[r2SCAN ΔSCF on r2SCAN+rVV10 geometries] bare cubic TaN(100), distorted, I atom (in I2Si; bonded to Si, and to Ta of the surface; one of 2 alike) of reacted SiI4 (split into I2Si (on Ta) and 2 × I (on Ta)), coverage 0.65 per nm² (remark: not checked against measurements; the thin slab distorts; the surface is metastable, as it has a lower form; the slab is probably too thin, so it may be 0.4 eV off; other products may be lower): BE(I 3d5/2) + Φ(adsorbate-free surface) − BE(I 3d5/2, I bonded to Si in SiI₄ gas) = -3.53 eV, I 3d5/2 BE shift, initial-state part (adsorbate-free surface WF added, reference: I bonded to Si in gas-phase SiI₄) = -1.37 eV, electronic relaxation part of the work-function-corrected iodine 3d5/2 XPS shift vs. I attached to Si in SiI₄ vapour (Φ of the adsorbate-free surface added) = -2.16 eV
[RPBE ΔSCF on r2SCAN+rVV10 geometries] (111)-oriented CoSi₂ with a bare surface ending in the atomic planes Si, Co, Si, I atom (bonded to Si) of intact adsorbed SiI4, at a coverage of 0.91/nm² (remark: not checked against measurements; at best metastable, as a reacted form is lower; a charge-transfer final state, so the main line may lie higher): BE(I 3d5/2) + Φ(adsorbate-free surface) − BE(I 3d5/2, I bonded to Si in SiI₄ gas) = -1.87 eV
[r2SCAN ΔSCF on r2SCAN+rVV10 geometries] pristine tungsten (110) substrate, I atom (bonded to 3 W of the surface) of reacted HI (split into I (on W) and H (on W)), at a coverage of 0.88/nm² (remark: not checked against measurements; other products may be lower): BE(I 3d5/2) + Φ(adsorbate-free surface) − BE(I 3d5/2, I bonded to H in HI gas) = -2.36 eV, I 3d5/2 BE shift, initial-state part (adsorbate-free surface WF added, reference: I bonded to H in gas-phase HI) = 1.47 eV, electronic relaxation part of the work-function-corrected iodine 3d5/2 XPS shift vs. I attached to H in HI vapour (Φ of the adsorbate-free surface added) = -3.83 eV
[HSE06 ΔSCF on r2SCAN+rVV10 geometries] Si₀.₅Ge₀.₅(100) with all dimers as OH–Si–Ge–H, alternating in orientation along the row, I atom (bonded to Si of the surface) of reacted SiH2I2 (split into H2ISi (on Ge) and I (on Si)), at a coverage of 0.82/nm² (remark: not checked against measurements; one random arrangement of the alloy; other products may be lower): I 3d5/2 binding energy minus that of I bonded to Si in gaseous SiH₂I₂ = -2.39 eV